## Si36.7Mg3.2O27N33.1 glass
r2SCAN results
remark: a learned potential made the glass
ε(0): 7.37

## amorphous Si42Al23Ba23Sr12 oxynitride with 44% N
r2SCAN results
remark: a learned potential made the glass
ε(0): 11.3

## titanium aluminum niobium oxide glass (Ti0.51Al0.27Nb0.22O1.975)
r2SCAN results
remark: a learned potential made the glass
ε(0): 21.8

## hafnium aluminum tantalum oxide glass (Hf0.36Al0.34Ta0.3O1.98)
r2SCAN results
remark: a learned potential made the glass
ε(0): 16.8

## (Hf0.52Ti0.26Zr0.22)O2 glass
r2SCAN results
remark: a learned potential made the glass
ε(0): 22.6

## amorphous Si67P26La7 oxide
r2SCAN results
remark: a learned potential made the glass
ε(0): 5.06

## Al41.3O52.3N6.5 glass
r2SCAN results
remark: a learned potential made the glass
ε(0): 8.97

## amorphous In38Zn31Ga24Sn7 oxide
r2SCAN results
remark: a learned potential made the glass
ε(0): 14.6

## tantalum niobium aluminum oxide glass (Ta0.36Nb0.33Al0.31O2.19)
r2SCAN results
remark: a learned potential made the glass
ε(0): 13.7

## silicon strontium aluminum oxide glass (Si0.57Sr0.24Al0.19O1.665)
r2SCAN results
remark: a learned potential made the glass
ε(0): 6.84

## Sn₀.₅₈Zr₀.₂₂Hf₀.₁₄In₀.₀₆Ox glass
r2SCAN results
remark: a learned potential made the glass
ε(0): 16.6

## S-Sb glass (45 at.% Sb, balance S)
r2SCAN results
remark: a learned potential made the glass
ε(0): 22.2

## hafnium barium titanium zirconium oxide glass (Hf0.45Ba0.22Ti0.2Zr0.13O1.78)
r2SCAN results
remark: a learned potential made the glass
ε(0): 19.8

## hafnium tungsten barium oxide glass (Hf0.5W0.27Ba0.23O2.04)
r2SCAN results
remark: a learned potential made the glass
ε(0): 14.1

## hafnium niobium tantalum oxide glass (Hf0.63Nb0.25Ta0.12O2.185)
r2SCAN results
remark: a learned potential made the glass
ε(0): 19.9

## Te-Ge-Se glass (33 at.% Ge and 17 at.% Se, balance Te)
r2SCAN results
remark: a learned potential made the glass
ε(0): 19.8